Ta4ScV7 (space group C2221), middle pair by r²SCAN (remark: doubtful: the cell, or its vacuum, may be too small for this result) → pair binding energy (negative = bound) -0.522 eV
Bi8Se5Cl (space group Cm), close pair by GFN1-xTB (tight binding) (remark: doubtful: it relaxed to a cell whose proportions differ from the given one's by over 8%) → pair binding energy (negative = bound) -0.230 eV
Ta8VN9 (space group R3m), far pair by SevenNet-0 (machine-learned potential) (remark: doubtful: the cell, or its vacuum, may be too small for this result) → pair binding energy (negative = bound) 0.065 eV
Ni7RhAl8 (space group Cmmm), middle pair by HSE (remark: doubtful: it includes the strain energy of another functional's geometry) → pair binding energy (negative = bound) 0.026 eV
Ta2W4PS9Se2 (space group P1), far pair by r²SCAN (remark: doubtful: it includes the strain energy of another functional's geometry) → pair binding energy (negative = bound) -0.017 eV
Ca2Mg25Sc18Ru9 (space group Pm), far pair by PET-OMAD-S (machine-learned potential) → pair binding energy (negative = bound) 0.177 eV
Ta8CuN9 (space group R3m), close pair by HSE (remark: doubtful: it includes the strain energy of another functional's geometry) → pair binding energy (negative = bound) -1.115 eV
Au2Ag2GaSn7 (space group Cm), close pair by r²SCAN (remark: doubtful) → pair binding energy (negative = bound) -0.085 eV
Sc4InGaON5 (space group Cm), far pair by r²SCAN+rVV10 → pair binding energy (negative = bound) 0.196 eV
In7FeSe8 (space group P3m1), close pair by BEEF-vdW (remark: doubtful: it includes the strain energy of another functional's geometry) → pair binding energy (negative = bound) -0.057 eV
Pd6Bi5AsSb2 (space group P1), middle pair by rev-vdW-DF2 (remark: doubtful: it includes the strain energy of another functional's geometry) → pair binding energy (negative = bound) -0.146 eV
Ti6RuSi11 (space group P1), close pair by HSE (remark: doubtful: it includes the strain energy of another functional's geometry) → pair binding energy (negative = bound) -0.337 eV
Ba12Sr3P2Te13 (space group Fmm2), close pair by GGA-PBEsol (remark: doubtful) → pair binding energy (negative = bound) 0.027 eV
V9Zn2Si16 (space group P1), far pair by DFT-LDA (remark: doubtful: it includes the strain energy of another functional's geometry) → pair binding energy (negative = bound) 0.214 eV
Ca9Ag18Cd2Ga16 (space group C2/m), far pair by HSE (remark: doubtful: it includes the strain energy of another functional's geometry) → pair binding energy (negative = bound) -0.004 eV
Ga8TaTe7 (space group C2/m), close pair by DFT-LDA (remark: doubtful: it includes the strain energy of another functional's geometry) → pair binding energy (negative = bound) -3.076 eV
Nb2Sn4S6Se5Cl (space group Cm), close pair by r²SCAN (remark: doubtful: it includes the strain energy of another functional's geometry) → pair binding energy (negative = bound) -0.181 eV
Sn6Ge14As (space group P1), far pair by GGA-PBEsol (remark: doubtful) → pair binding energy (negative = bound) 0.270 eV
In6ReSe7 (space group P1), far pair by HISS (remark: doubtful: it includes the strain energy of another functional's geometry) → pair binding energy (negative = bound) -0.054 eV
Ga8PGeAs5Sb (space group P1), far pair by r²SCAN+SOC (remark: doubtful: it includes the strain energy of another functional's geometry) → pair binding energy (negative = bound) -0.168 eV
ordered Zr1.75Ti0.25Co (space group P1), middle pair by rev-vdW-DF2 (remark: doubtful: it includes the strain energy of another functional's geometry) → pair binding energy (negative = bound) -0.038 eV
Al4GaB7P12 (space group P3m1), middle pair by GGA-PBEsol (remark: doubtful: the reference from which the result counts may be unsound) → pair binding energy (negative = bound) -0.534 eV
Mg3Nb2O7F (space group Cm), far pair by PET-OMat-S+D3(BJ) (machine-learned potential) (remark: doubtful: the cells may differ in a second way, such as a distortion that only some of them made, so their differences needn't come from the stated change) → pair binding energy (negative = bound) 1.831 eV
Hf6Zn5CoN2 (space group Ima2), middle pair by PET-OMAD-S (machine-learned potential) → pair binding energy (negative = bound) -0.060 eV